Fe2PdAl3 (P-3m1, #164) by DFT (LDA) (remark: doubtful: it includes the strain energy of another functional's geometry) → ΔH_mix relative to FeAl (Pm-3m) and PdAl (Pm-3m) -5.599 meV/atom